DFT results

Crystal & Symmetry & Theory & Remark & Result \\
\hline
chalcopyrite AgAlSe₂ & I4̄2d, #122 & PBE & - & Hill-averaged shear modulus G_H 14.52 GPa; E_VRH 40.05 GPa; elastic stiffness c11 73.21 GPa; elastic stiffness c12 51.31 GPa; elastic stiffness c13 48.66 GPa \\
Au₂InSb & P4/mmm, #123 & PET-OMat-S (machine-learned potential) & doubtful: it relaxed to a cell whose proportions differ from the given one's by over 8% & Hill-averaged shear modulus G_H 7.58 GPa; E_VRH 21.96 GPa; elastic stiffness c11 80.94 GPa; elastic stiffness c12 58.69 GPa; elastic stiffness c13 65.11 GPa; elastic stiffness c33 97.37 GPa \\
ordered ZrSe₀.₅Te₁.₅ & P3m1, #156 & PBE+D3(BJ) & - & Hill-averaged shear modulus G_H 13.95 GPa; E_VRH 36.91 GPa; elastic stiffness c11 81.21 GPa; elastic stiffness c12 31.89 GPa; elastic stiffness c13 16.86 GPa; elastic stiffness c33 42.17 GPa \\
TiNb2MoN4 & P2/m & PET-OMat-S (machine-learned potential) & - & Hill-averaged shear modulus G_H 168.0 GPa; E_VRH 423.0 GPa \\
Ba₂O₆PbSn & C2/m, #12 & MACE-MPA-0 (machine-learned potential) & - & Hill-averaged shear modulus G_H 45.47 GPa; E_VRH 120.8 GPa \\
AsGaIn₂Sb₂ & P3m1, #156 & PBEsol & doubtful & Hill-averaged shear modulus G_H 22.23 GPa; E_VRH 57.93 GPa; elastic stiffness c11 79.73 GPa; elastic stiffness c12 39.01 GPa; elastic stiffness c13 27.04 GPa; elastic stiffness c33 95.10 GPa \\
B₂CoFe₂Mn & Fmm2, #42 & MACE-MPA-0 (machine-learned potential) & - & Hill-averaged shear modulus G_H 147.0 GPa; E_VRH 344.2 GPa; ν_H 0.171; longitudinal wave velocity of the polycrystalline aggregate 6.897 km/s; speed of sound (shear waves, polycrystal) 4.346 km/s; Debye temperature derived from elastic moduli 690.1 K \\
MnO₄W & Cmmm, #65 & SevenNet-l3i5 (machine-learned potential) & - & Hill-averaged shear modulus G_H 62.52 GPa; E_VRH 161.6 GPa \\